Compound; Space group; System; Theory; Remark; Result
ZrO2 in the tetragonal P42/nmc phase with 12.5% lanthanum and 12.5% tantalum substitution on the cation sublattice; -; zero pressure, one Zr24La4Ta4O64 SQS; r2SCAN; "the same calculation in r2SCAN+rVV10 missed its lab check; the tetragonal cell is distorted, and is tetragonal only on average"; "average clamped static dielectric constant 44.9; minimum principal value of the static relative permittivity tensor at fixed strain 25.1; intermediate principal component of the static permittivity tensor (clamped) 45.2; highest principal component of the static clamped-strain permittivity 64.4"
gas-phase silylation TS for ZrF4 + Si2H6 → Zr(SiH3)F3 + SiH3F; -; via the spin-singlet route; ωB97X-D3(BJ); -; "magnitude of the imaginary vibrational frequency 226 1/cm; Zr–Si distance for the extra bond between the two reactants 2.87 angstrom; order of the additional zirconium-silicon bond between the two reacting species from Mayer analysis 0.26; sum of Hirshfeld charges on the atoms of the first reactant -0.13 e"
SnO2 (P42/mnm) with a substitutional fluorine concentration of 1.1×10²¹ cm⁻³ (2.08% of the oxygen positions); -; without spin-orbit coupling, periodic arrangement of neutral dopant atoms, undoped bulk r2SCAN cell dimensions; TASK on r2SCAN geometries; the same calculation in HSE06 missed its lab check; "calculated band-gap change ΔEg for jellium electron doping of the pure host to the same carrier concentration -0.021 eV; blue shift of the absorption edge of the undoped host at the same electron concentration in jellium 1.390 eV; electron effective mass from the plasma frequency (undoped host in jellium, same n) 0.412 m_e; unscreened plasma frequency of the undoped host with the same number of electrons in a jellium background 1.96 eV"
CuAl2; I4/mcm; suspended 0.8 nm diameter [100]-oriented nanowire, modeled as a periodic Al14Cu7 cell of 21 atoms; PBEsol on rescaled r2SCAN geometries; -; g(EF), electronic density of states per atom at the Fermi level 0.350 states/(eV atom)
EtSH adsorbed on bare monoclinic ZrO2(-111); -; non-dissociative adsorption, θ = 0.75 nm⁻²; RPBE-D3//r2SCAN+rVV10; not checked against measurements; energy of adsorption, negative when adsorption is favorable -0.95 eV
beta-Ga2O3; -; tungsten-on-gallium substitution, 6-fold O-coordinated Ga site, mean distance 2.00 Å, total magnetic moment 2 μB for q = +1 and 3 μB for q = 0; DD-r2SCAN; "the host also self-traps holes; such values missed their lab check"; Eem for hole capture at q = 0 (vertical, if radiative) 3.55 eV
the reaction Ru(C6H6)(chd)* → Ru(chd)* + C6H6* on Ru(0001) precovered with 5.0 O per nm²; -; 1.59 nm² cell, chd: 1,3-cyclohexadiene; RPBE//rev-vdW-DF2; "DFT didn't follow the whole path; the saddle is mainly another motion than the bond's breaking; the reactant is unbound in this method, so this means little"; activation energy from the adsorbed reactant 1.69 eV
the aqueous cleavage of the Si-H bond of Si(OH)3-H by F⁻; -; 3 further explicit waters, etchant at 1 mol/L, associative path; r2SCAN-D4/SMD//B3LYP-D4; "this method missed its lab check; in ωB97M-V/SMD it lies below a neighboring minimum, so is no barrier from that side"; free energy of the H-transfer transition state TS3 relative to the isolated reactants at 25 °C 24.6 kJ mol⁻¹
pristine NiSi(010) in the Pnma setting with b as the smallest lattice parameter; -; "surface Ni atom (bonded to H and 4 Si, and to Si of the adsorbate; 0.1 Å above the adsorbate-free surface's top heavy atom) beside reacted SiH2 (split into SiH (on Ni and Si) and H (on Ni)), adsorbate coverage of 0.89 per nm²"; r2SCAN ΔSCF on r2SCAN+rVV10 geometries; "its lab check passed, but had no case like this; the thin slab distorts; the surface is metastable, as it has a lower form; its calibration, in a metal, may not carry over; other products may be lower"; Ni 2p3/2 core-level binding energy (CLBE, Fermi-level reference, aligned to one measured peak) 853.51 eV
single Ta_Si defect 4.4 Å beneath the Si-terminated t-WSi2(112) surface; -; -; rev-vdW-DF2; this method missed its lab check on pure metals; E_f(Ta_Si) with respect to solid Ta and Si 1.52 eV
3-atom Rh cluster on TiN(111) terminated by a complete NH layer at the positions of the next N layer; -; lowest-energy structure found, unreacted with the surface; RPBE; "the same calculation in r2SCAN+rVV10 missed its lab check; rests on an intact structure that is metastable against reacting with the surface; an idealized termination"; "binding energy per atom relative to isolated adatoms (positive = bound) 0.59 eV; energy required to detach a single atom from the cluster onto the bare surface as an isolated adatom 1.37 eV; formation energy per atom relative to the bulk metal 2.73 eV; E_bind per atom, free-atom reference (positive = stable) 2.25 eV"
amorphous indium gallium zinc oxide with an atomic ratio of In:Ga:Zn = 5:1:6; -; "Zn atom (bonded to 4 O; 2.60 Å from the defect) at interstitial H (charge -1; as a hydroxyl; nearest metals Zn at 2.4 Å, Ga at 2.5 Å, Zn at 2.6 Å, In at 2.8 Å and In at 3.0 Å)"; r2SCAN; "not checked against measurements; a learned potential made the glass; it may ionize in a larger cell; metals trap two of the electrons, and in HSE06 such forms are almost never as stable as charge +1; without the cell's charged background, about 0.2 eV higher per unit of positive charge; with the core hole its sign may differ"; "initial-state Zn 1s binding energy relative to the average for zinc in the defect-free film -0.01 eV; defect-induced initial-state shift in the Zn 1s binding energy of the same atom 0.13 eV"